DFT results

Cr2TlB2 in Pnnm by GGA-PBE -> highest spin moment of any atom 1.910 Bohr magnetons